Q: What does GGA-PBEsol give for NaLiClI (P4/mmm)?
A: The heat of formation is -1.58 eV/atom.

Task: estimate the GGA-PBEsol result for BaSnS<sub>2</sub> (barium tin sulfide) (R-3m).
Answer: heat of formation -1.22 eV/atom

Q: What does GGA-PBEsol give for Cu<sub>2</sub>InGaO<sub>4</sub> (copper indium gallium oxide) (P-3m1)?
A: The heat of formation is -1.24 eV/atom.

Task: estimate the SevenNet-0 (machine-learned potential) result for NaLaTi2O6 (Amm2).
Answer: heat of formation -3.08 eV/atom